First-principles data

K2PbBr6 [P4/mnc] / PET-MAD-S 1.6 (machine-learned potential) / Voigt–Reuss–Hill shear modulus: 6.26 GPa / Young's modulus E in the Hill approximation: 16.28 GPa / elastic modulus C11: 21.87 GPa / elastic modulus C12: 8.21 GPa / elastic modulus C13: 8.78 GPa / elastic modulus C33: 27.23 GPa
cubic LAO [Pm-3m], ε_[110] = -1.5%, uniaxial / PBE+D3 / calculated Eg: 3.34 eV [observed: unstrained LaAlO3 (amorphous): band gap = 5.6 eV]
ZrVN2 [P4/mmm] / DFT-LDA / density of electronic states g(E) within roughly 0.2 eV on either side of the Fermi level: 0.773 states/eV per atom / average electron speed at the Fermi level: 4.265 10⁵ m/s
InScMn2O6 [P-3m1] / MACE-MPA-0 (machine-learned potential) / Voigt–Reuss–Hill shear modulus: 61.50 GPa / Young's modulus E in the Hill approximation: 163.8 GPa / elastic modulus C11: 228.4 GPa / elastic modulus C12: 153.1 GPa / elastic modulus C13: 109.9 GPa / elastic modulus C33: 253.5 GPa
InGaS2 [P-6m2], +4.5% biaxial strain in the (0001) plane, other dimensions held / MACE-MPA-0+D3(BJ) (machine-learned potential) / strain energy Es: 30.27 meV/atom / average in-plane stress (tensile positive): 4.091 GPa
Ba3ZrTi2O9 [Amm2], +1% biaxial strain in the (100) plane / WC (remark: doubtful) / mh* (harmonic average over directions): 1.429 m_0
hafnia (HfO2) [P42/nmc] / WC / calculated min. direct gap: 4.582 eV [observed: HfO2 (phase not stated): smallest direct gap = 5.9 eV]
HfZrNbN3 [P3m1] / AM05 / density of electronic states g(E) within roughly 0.2 eV on either side of the Fermi level: 0.361 states/eV per atom
TaSi3C2Ge2 [P3m1], at 4 GPa / GGA-PBEsol / density of electronic states g(E) within roughly 0.2 eV on either side of the Fermi level: 0.240 states/eV per atom
karrooite (magnesium dititanate) / GLLB-SC / calculated Eg: 4.92 eV [observed: band gap = 3.6 eV (298 K)]
IrCuAl2 [P4/mmm], at 4 GPa / PET-MAD-S 1.6 (machine-learned potential) (remark: without LO-TO splitting) / top zone-centre optical mode: 396 1/cm
ordered WS1.5Se0.5, two-dimensional crystal, +1% equibiaxial in-plane strain / GGA-PBE (remark: doubtful) / mh* (harmonic average over directions): 2.310 m_0
Ba2RuNbO6 [P4/mmm], +2% biaxial strain in the (001) plane / GGA-PBE / density of electronic states g(E) within roughly 0.2 eV on either side of the Fermi level: 0.273 states/eV per atom / near-EF spin polarization: -46.32 % / largest local magnetic moment (spin contribution): 1.010 μ_B / strain energy Es: 10.66 meV/atom / average in-plane stress (tensile positive): 6.267 GPa
Ba3Ti2SnO9 [Cmmm], at 10 GPa / GGA-PBE / V/N: 12.8 Å³/atom
ordered GaP0.2As0.8 [R3m], ε_biax = +1% in the (0001) plane / GFN1-xTB (tight binding) / strain energy Es: 1.741 meV/atom / average in-plane stress (tensile positive): 1.178 GPa
CoPdSi2 [P21], -3% biaxial strain in the (001) plane / GGA-PBEsol / V/N: 12.0 Å³/atom